Ga6Ba4O12S in I-43m | r2SCAN | number of electrons in occupied 2p states per O atom: 5.1 | mean energy of the filled oxygen 2p states measured from the valence band edge: -2.49 eV | number of electrons in occupied 3p states per S atom: 5.4 | mean energy of the filled sulfur 3p states measured from the valence band edge: -0.04 eV
ZrScP in P-62m | r2SCAN | Zr quadrupolar coupling constant C_Q (absolute value): 7.91 MHz | frequency of the uppermost Zr NQR line: 2.28 MHz
Pu3ScK4O8 in R-3m | r2SCAN | electron effective mass: 1.10 m_0
Eu2PbS3 in P-3m1 | r2SCAN+rVV10 | Pb 6s projected DOS at the Fermi level (states/eV per Pb atom): 0.00 | Pb 6p projected DOS at the Fermi level (states/eV per Pb atom): 0.005 | Eu 5d projected DOS at the Fermi level (states/eV per Eu atom): 0.012 | Eu 4f projected DOS at the Fermi level (states/eV per Eu atom): 0.27 | S 3p projected DOS at the Fermi level (states/eV per S atom): 0.010